crystal & space group & system & functional & remark & result \\
\hline
rutile TiO2 & - & (101) film strained 25% of the way to the lattice of RhO2, space group P21/c, the ideal rutile cell's axes & DFT (PBEsol) & not checked against measurements; its symmetry isn't settled & lattice constant a 4.596 Å; lattice parameter b 4.562 Å; unit-cell edge length c 2.942 Å; V/Z 30.84 Å3; largest absolute difference between a cell angle and 90° 0.3 ° \\
the gas-phase reaction CH3CH(CH3)CHC(CH3)CH3 → CH3C(CH3)CC(CH3)CH3 + H2 & - & - & r2SCAN-D4//PBE0-D3(BJ) & not checked against measurements & heat of reaction, ΔH, at 298 K 151.3 kJ/mol \\
tungsten silicide & I4/mmm & carbon atoms randomly occupying silicon lattice sites, Si-site fraction 5%, overall site fraction 3.2/100 & DFT (PBEsol) & many defects may have changed form on relaxing & typical spacing from one carbon atom to the closest other carbon atom 5.10 Å; typical d$_{NN}$(C→W) 2.26 Å; typical d$_{NN}$(C→Si) 2.07 Å; typical spacing from one tungsten atom to the closest other tungsten atom 3.16 Å; typical d$_{NN}$(W→Si) 2.59 Å; typical spacing from one silicon atom to the closest other silicon atom 2.59 Å \\
Cl at the Σ5 (310)[001] symmetric tilt grain boundary in fcc Cu & - & segregant areal density 1.24 nm^-2 & r2SCAN meta-GGA & this method missed its lab check & minimum segregation energy over all sites, relative to the most stable bulk Cu site (negative if bound) -1.25 eV \\